Calculated properties

crystal  symmetry  system  functional  remark  CQ(¹¹B) [MHz]
BN (boron nitride)  F-43m, No. 216  C_{B}-C_{B} associate, charge -1, spin 1/2, about C1 symmetry, nucleus: B with 4 N at 1.55 to 1.61 Å, 2.65 Å from the atom with the most spin  DD-PBE0 on HSE06 geometries  this charge is never the stable one; the sign means little, as η is near 1  0.48